Simulation summary

2H-tungsten diselenide
functional: r2SCAN+D4
remark: the highest polar mode's
ωTO(Γ): 308 cm⁻¹